DFT results

HfOScZr2 (P4/mmm)
functional: DFT (r2SCAN)
CIELAB lightness L*: 81
CIE 1976 a* coordinate: 0.00
CIELAB b* (+ yellow, − blue): -1
CIELAB chroma C*: 1

Ba3LaTe4 (Cmmm)
functional: r2SCAN+rVV10
CIELAB lightness L*: 48
CIE 1976 a* coordinate: 0.00
CIELAB b* (+ yellow, − blue): -14
CIELAB chroma C*: 14

Ag2Ba3In4 (C2/m)
functional: DFT (r2SCAN)
CIELAB lightness L*: 78
CIE 1976 a* coordinate: 1
CIELAB b* (+ yellow, − blue): 4
CIELAB chroma C*: 4

AgInMg6 (P-6m2)
functional: DFT (r2SCAN)
CIELAB lightness L*: 93
CIE 1976 a* coordinate: 0.00
CIELAB b* (+ yellow, − blue): 0.00
CIELAB chroma C*: 0.00

MnNbNi6 (P4/mmm)
functional: DFT (r2SCAN)
CIELAB lightness L*: 84
CIE 1976 a* coordinate: -1
CIELAB b* (+ yellow, − blue): -1
CIELAB chroma C*: 2

ScMg2Ag2 (Cmmm)
functional: DFT (r2SCAN)
CIELAB lightness L*: 81
CIE 1976 a* coordinate: 0.00
CIELAB b* (+ yellow, − blue): -2
CIELAB chroma C*: 2

Mg2Pd3Si2 (R3m)
functional: DFT (r2SCAN)
CIELAB lightness L*: 84
CIE 1976 a* coordinate: -7
CIELAB b* (+ yellow, − blue): 42
CIELAB chroma C*: 43

Ba2GaPd6Zn (C2/m)
functional: DFT (r2SCAN)
CIELAB lightness L*: 77
CIE 1976 a* coordinate: -2
CIELAB b* (+ yellow, − blue): -1
CIELAB chroma C*: 2

InPtV6 (Pm-3)
functional: DFT (r2SCAN)
CIELAB lightness L*: 83
CIE 1976 a* coordinate: -1
CIELAB b* (+ yellow, − blue): 2
CIELAB chroma C*: 2

Gd3ZnO (Pm-3m)
functional: DFT (r2SCAN)
CIELAB lightness L*: 76
CIE 1976 a* coordinate: 1
CIELAB b* (+ yellow, − blue): 6
CIELAB chroma C*: 6

Ga2IrRhSr (I-4m2)
functional: DFT (r2SCAN)
CIELAB lightness L*: 76
CIE 1976 a* coordinate: 6
CIELAB b* (+ yellow, − blue): 1
CIELAB chroma C*: 6

Ag7Ba2Mg (P-4m2)
functional: DFT (r2SCAN)
CIELAB lightness L*: 86
CIE 1976 a* coordinate: 0.00
CIELAB b* (+ yellow, − blue): 0.00
CIELAB chroma C*: 0.00

AuGeZr4 (P4/mcc)
functional: DFT (r2SCAN)
CIELAB lightness L*: 80
CIE 1976 a* coordinate: -1
CIELAB b* (+ yellow, − blue): 9
CIELAB chroma C*: 9

Sb2SnSr (I4/mcm)
functional: r2SCAN+rVV10
CIELAB lightness L*: 76
CIE 1976 a* coordinate: -2
CIELAB b* (+ yellow, − blue): 2
CIELAB chroma C*: 3

Ge3Pt6Sr2 (P-62m)
functional: DFT (r2SCAN)
CIELAB lightness L*: 76
CIE 1976 a* coordinate: 0.00
CIELAB b* (+ yellow, − blue): 1
CIELAB chroma C*: 1

La2NSe (R-3m)
functional: DFT (r2SCAN)
CIELAB lightness L*: 42
CIE 1976 a* coordinate: -2
CIELAB b* (+ yellow, − blue): -21
CIELAB chroma C*: 21